A neutral vacancy on the chromium sublattice (v_Cr) in V4CrFe3 (space group P4/mmm, #123) (periodic cell with 32 atoms) was studied in vdW-DF2, where its N(E) within ~0.4 eV of EF equals 1.274 states/eV per atom, its spin polarization P close to the Fermi level equals 32.18 % and its max. atomic spin moment ms equals 1.240 μB.

Within DFT-r2SCAN, a neutral vacancy on the strontium sublattice (V_Sr) (next to 4 Au and 8 Zn) in Sr2AuZn3 (space group Fmmm, #69) (periodic cell with 36 atoms) is found to have a N(E) within ~0.4 eV of EF of 0.590 states/eV per atom.

Aluminum on the silicon site (Al_Si) (next to 1 Fe, 7 Hf and 1 Si) in Hf2FeSi2 (space group C2/m, #12) (site fraction 1/12) was studied in rev-vdW-DF2, where its N(E) within ~0.4 eV of EF equals 0.571 states/eV per atom.

A neutral antimony interstitial (Sb_i) in HfZrCSb (space group P63mc, #186) (periodic cell with 32 atoms) was studied in rMGGAC, where its N(E) within ~0.4 eV of EF equals 0.396 states/eV per atom.

Nb14WPt (space group Cmmm, #65) was studied in DFT-HSE06, where its N(E) within ~0.4 eV of EF equals 0.850 states/eV per atom.

Within DFT (LDA), BaSrCo4P8 (space group P4/mmm) is found to have a N(E) within ~0.4 eV of EF of 0.584 states/eV per atom.

Within DFT (LDA), TaIr (space group Pmma) is found to have a N(E) within ~0.4 eV of EF of 0.760 states/eV per atom.

Within DFT-PBEsol, gold on the iridium site (Au_Ir) in VIr3 (space group Pm-3m, #221) (site fraction 1/24) is found to have a N(E) within ~0.4 eV of EF of 0.745 states/eV per atom.

Within r2SCAN-L, Mg5Pd (space group P31m, #157) is found to have a N(E) within ~0.4 eV of EF of 0.382 states/eV per atom.

HoMn2Si2 (space group I4/mmm, #139) was studied in PBEsol+SOC, where its N(E) within ~0.4 eV of EF equals 1.330 states/eV per atom, its max. atomic spin moment ms equals 3.495 μB and its largest orbital moment magnitude on any atom equals 3.518 μB.

Zirconium on the calcium site (Zr_Ca) in Ca2Pd3AuAl4 (space group P-4m2, #115) (site fraction 1/8) was studied in r2SCAN+SOC, where its N(E) within ~0.4 eV of EF equals 0.497 states/eV per atom.

A neutral vacancy on the molybdenum sublattice (V_Mo) in Mo2Si3C5 (space group Cm, #8) (periodic cell with 30 atoms) was studied in DFT-HSE06 (remark: doubtful: the average over energy may be far from the value at the Fermi level itself, and can even change the other way), where its N(E) within ~0.4 eV of EF equals 0.243 states/eV per atom.

Within r2SCAN+rVV10, NbMoSeTe3 (space group P3m1) (remark: doubtful) is found to have a N(E) within ~0.4 eV of EF of 0.339 states/eV per atom.

Within HSE12s, NiPtCu12 (space group P-1, #2) is found to have a N(E) within ~0.4 eV of EF of 0.259 states/eV per atom.

A neutral vacancy on the ruthenium sublattice (V_Ru) (site 2 of 2) in Ti5Ru4Zn (space group P4/mmm, #123) (periodic cell with 40 atoms) was studied in DFT-PBEsol, where its N(E) within ~0.4 eV of EF equals 0.489 states/eV per atom.

Within DFT-PBEsol, a neutral silicon interstitial (Si_i) in SrRh4Si3 (space group P4/mmm, #123) (periodic cell with 32 atoms) is found to have a N(E) within ~0.4 eV of EF of 0.335 states/eV per atom.

Within rev-vdW-DF2, CdSn2S3 (space group I4/mmm) is found to have a N(E) within ~0.4 eV of EF of 0.088 states/eV per atom.

Neutral antisite antimony on the tin sublattice (Sb_Sn) in CaSn2Sb (space group P4/mmm, #123) (periodic cell with 32 atoms) was studied in DFT-r2SCAN, where its N(E) within ~0.4 eV of EF equals 0.467 states/eV per atom.

A15 V3Ir (space group Pm-3n) was studied in r2SCAN+rVV10, where its N(E) within ~0.4 eV of EF equals 0.728 states/eV per atom.

Within DFT (LDA), Ag substituting for Cu in CaCu2O3 (space group Pmmn) (1 in 16) (remark: doubtful: the cells may differ in a second way, such as a distortion that only some of them made, so their differences needn't come from the stated change) is found to have a N(E) within ~0.4 eV of EF of 0.251 states/eV per atom.

YRh2Pt (space group C2/m, #12) was studied in DFT-HSE06, where its N(E) within ~0.4 eV of EF equals 0.459 states/eV per atom.

The neutral nitrogen interstitial (N_i) in YNi4In (space group F-43m, #216) (periodic cell with 24 atoms) was studied in DFT-r2SCAN, where its N(E) within ~0.4 eV of EF equals 0.725 states/eV per atom.

Nickel on the iron site (Ni_Fe) in FeRh4 (space group I4/mmm, #139) (site fraction 1/5) was studied in DFT-PBEsol (remark: not the ground state), where its N(E) within ~0.4 eV of EF equals 1.327 states/eV per atom, its spin polarization P close to the Fermi level equals 2.13 %, its net spin magnetic moment per cell equals 11.36 μB and its max. atomic spin moment ms equals 2.564 μB.

Iodine on the tellurium site (I_Te) (site 2 of 4) in NbMo3Se4Te4 (space group P3m1, #156) (25% I doping) was studied in rev-vdW-DF2 (remark: doubtful: the average over energy may be far from the value at the Fermi level itself, and can even change the other way), where its N(E) within ~0.4 eV of EF equals 0.234 states/eV per atom.

Within DFT-PBEsol, tellurium on the antimony site (Te_Sb) (next to 5 In and 1 Sb) in In3AsSb2 (space group C2/m, #12) (site fraction 1/8) is found to have a N(E) within ~0.4 eV of EF of 0.368 states/eV per atom.

Lead on the indium site (Pb_In) (next to 4 In and 2 Se) in In2Se (space group C2/m, #12) (site fraction 1/16) was studied in vdW-DF-C09, where its N(E) within ~0.4 eV of EF equals 0.232 states/eV per atom.

TaReS4 (space group P-1, #2) was studied in r2SCAN+D3(BJ), where its N(E) within ~0.4 eV of EF equals 0.285 states/eV per atom.

Within DFT-PBEsol, Ba4CuPt7 (space group C2221, #20) (dopant pair: middle) is found to have a N(E) within ~0.4 eV of EF of 0.457 states/eV per atom and an energy of the pair relative to the two isolated defects of 0.008 eV.

Within DFT-r2SCAN, V2Se3 (space group P21/m, #11) is found to have a N(E) within ~0.4 eV of EF of 0.673 states/eV per atom.

A neutral Mg vacancy (next to 5 Al, 8 Mg and 1 Sr) in SrMg7Al5 (space group Cm) (26-atom cell) was studied in vdW-DF-C09, where its N(E) within ~0.4 eV of EF equals 0.414 states/eV per atom.

HfMoN2 (space group Pnma, #62) was studied in vdW-DF2, where its N(E) within ~0.4 eV of EF equals 0.278 states/eV per atom.

Nitrogen on the carbon site (N_C) (next to 1 Si and 3 W) in NbWSi2C4 (space group P3m1, #156) (site fraction 1/16) was studied in optB88-vdW, where its N(E) within ~0.4 eV of EF equals 0.353 states/eV per atom.